crystal, system, functional, remark, adsorption energy before reaction (negative if bound) [eV], reaction energy (from the separated reactants to the product) [eV]
"Si(111), with one H on each top Si atom", "etch step (*Si)2Si(OH)2 + HF(g) → (*Si)SiF(OH)2 + *SiH (HF breaking the Si-Si back bond; once the site has reacted with 1 H2O), 1.15 nm² cell", HSE06-D3(BJ)//r²SCAN+rVV10, not checked against measurements, -0.50, -0.99